Simulation summary

At the rev-vdW-DF2 level, the band of the O-H stretch of weakly hydrogen-bonded OH bonded to Si (the lower in wavenumber of 2 such; one mode per cell) at the reacting site before the step O-SiMe3* + MoO2Cl2 → O-MoO2Cl* + SiMe3Cl (earlier: SiMe3(NMe2) binds at O-H and loses NMe2 as HNMe2) on α-cristobalite SiO2(101) slab bearing 4.9 single silanols (≡Si-OH) per square nanometer of surface (1.6 nm² cell) shows a d_avg of the bonds involved in the stretching mode of 0.981 Å. At the rev-vdW-DF2 level, the band of the antisymmetric Ru-C stretch of CH bonded to two C and Ru (the lower in wavenumber of 2 such; 3 modes per cell) at the reacting site after the step RuCp2 → C10H9Ru* + H* (RuCp2 dissociates at a C-H bond of a ring) on Ru(0001) surface with a (2×2) overlayer of O in hcp hollows at 0.25 ML coverage (1.0 nm² cell) (remark: the product may have lower forms) shows a d_avg of the bonds involved in the stretching mode of 2.188 Å.